DFT results

YAlO$_{3}$, thin film exposing the (11$\bar{2}$0) face, about 11 Å thick, with S for the outermost O by GGA-PBE -> VBM depth below vacuum 7.39 eV